Simulation summary

Formula & Space group & System & Method & ¹¹B quadrupolar coupling constant CQ [MHz] & Voronoi atomic spin population ρ [electrons] \\
\hline
h-BN & P63/mmc & Be on B's site next to Be on B's site, at the measured lattice, charge 0, spin 1, about C1 symmetry, nucleus: B with 3 N at 1.40 to 1.47 Å, 3.13 Å from the atom with the most spin & r2SCAN on HSE06 geometries & 3.75 & -0.017 \\
beta-Si3N4 & P63/m & B on Si's site next to Si on N's site, charge +1, spin 1/2, on the N site with 3 Si at a mean 1.73 Å, about C1 symmetry, nucleus: B with 3 N at 1.51 to 1.55 Å and 1 Si at 2.17 Å, part of the defect, 2.17 Å from the atom with the most spin & r2SCAN on HSE06 geometries & 1.74 & 0.139 \\